We ran band alignment in G0W0 (on r2SCAN's bands) on the (10-11) surface of Ba6SrZr(BO3)6 (R-3) (remark: from the mean of two faces 2.0 eV apart) and found that its quasiparticle ionisation energy (IE) from G_0W_0 is 6.83 eV and its electron affinity χ at the G_0W_0 level is -0.23 eV.